When Au on Sn's site in rutile SnO2 (space group P42/mnm) (charge 0, spin 1/2, about C2h symmetry, nucleus: O with 2 Sn at 2.01 to 2.02 Å and 1 Au at 2.20 Å, 2.2 Å from the atom with the most spin, mean of 2 alike) is calculated with PBEsol on HSE06 geometries, the Fermi contact hyperfine coupling a_iso of ¹⁷O is -87.9 MHz, the A_dip(¹⁷O) (A∥ = A_iso + 2A_dip) is -32.0 MHz, the ¹⁷O nuclear quadrupole coupling e²Qq/h is 7.68 MHz and the atomic spin population (Voronoi partitioning) is 0.208 electrons.

When the Hf_Al-Ge_Al complex in alpha-Al2O3 (space group R-3c) (charge +1, spin 1/2, about C3 symmetry, nucleus: O with 1 Ge at 1.83 Å and 3 Al at 1.88 to 2.05 Å, 1.83 Å from the atom with the most spin, mean of 3 alike) is calculated with r2SCAN on HSE06 geometries (remark: this charge is never the stable one; in a test radical the isotropic part was over 25% off the all-electron value), the Fermi contact hyperfine coupling a_iso of ¹⁷O is -66.9 MHz and the A_dip(¹⁷O) (A∥ = A_iso + 2A_dip) is -11.0 MHz.

We ran r2SCAN on HSE06 geometries on the H_i-Ta_Zr complex in m-ZrO2 (charge +1, spin 1/2, about C1 symmetry, nucleus: O with 1 Ta at 2.15 Å and 3 Zr at 2.18 to 2.28 Å, 2.15 Å from the atom with the most spin) (remark: this charge is never the stable one; in a test radical the isotropic part was over 25% off the all-electron value) and found that its Fermi contact hyperfine coupling a_iso of ¹⁷O is -3.88 MHz and its A_dip(¹⁷O) (A∥ = A_iso + 2A_dip) is -3.08 MHz.

We ran r2SCAN on HSE06 geometries on the Nb_Hf-Al_Hf complex in monoclinic HfO2 (charge +1, spin 1/2, about C1 symmetry, nucleus: O with 1 Al at 2.07 Å and 2 Hf at 2.28 to 2.32 Å, with the most spin) (remark: a lower, rearranged state exists; in a test radical the isotropic part was over 25% off the all-electron value) and found that its Fermi contact hyperfine coupling a_iso of ¹⁷O is -95.1 MHz and its A_dip(¹⁷O) (A∥ = A_iso + 2A_dip) is -115 MHz.

When the point defect Pd_Ti in rutile (TiO2) (charge +2, spin 1, about Cs symmetry, nucleus: O with 3 Ti at 1.91 to 2.04 Å, 2.76 Å from the atom with the most spin, mean of 4 alike) is calculated with r2SCAN on HSE06 geometries (remark: a lower, rearranged state exists; in a test radical the isotropic part was over 25% off the all-electron value), the Fermi contact hyperfine coupling a_iso of ¹⁷O is -2.17 MHz and the A_dip(¹⁷O) (A∥ = A_iso + 2A_dip) is -2.52 MHz.

When the Si_Ga-Li_Ga complex in beta-Ga2O3 (charge +1, spin 1, on the Ga site with 4 O at a mean 1.84 Å and the Ga site with 4 O at a mean 1.84 Å, about C1 symmetry, nucleus: O with 2 Ga at 1.90 to 2.01 Å and 1 Li at 1.95 Å, 2.95 Å from the atom with the most spin) is calculated with DD-PBE0 on HSE06 geometries, the Fermi contact hyperfine coupling a_iso of ¹⁷O is -30.6 MHz, the A_dip(¹⁷O) (A∥ = A_iso + 2A_dip) is -64.0 MHz, the ¹⁷O nuclear quadrupole coupling e²Qq/h is -12.7 MHz and the atomic spin population (Voronoi partitioning) is 0.842 electrons.

When the Al_Zr-Al_Hf complex in ordered Hf0.5Zr0.5O2 (space group Pc) (polar orthorhombic phase, Hf and Zr in alternate (001) planes, charge -1, spin 1/2, about C1 symmetry, nucleus: O with 2 Zr at 2.00 to 2.10 Å and 1 Hf at 2.03 Å, 2.83 Å from the atom with the most spin) is calculated with r2SCAN on HSE06 geometries (remark: this charge is never the stable one; in a test radical the isotropic part was over 25% off the all-electron value), the Fermi contact hyperfine coupling a_iso of ¹⁷O is -3.81 MHz and the A_dip(¹⁷O) (A∥ = A_iso + 2A_dip) is -3.48 MHz.

When P on Si's site next to Y on Hf's site in HfSiO4 (space group I41/amd) (charge +1, spin 1/2, about Cs symmetry, nucleus: O with 1 Si at 1.63 Å and 2 Hf at 2.13 to 2.26 Å, 2.7 Å from the atom with the most spin, mean of 2 alike) is calculated with r2SCAN on HSE06 geometries (remark: in a test radical the isotropic part was over 25% off the all-electron value), the Fermi contact hyperfine coupling a_iso of ¹⁷O is -6.76 MHz and the A_dip(¹⁷O) (A∥ = A_iso + 2A_dip) is -8.73 MHz.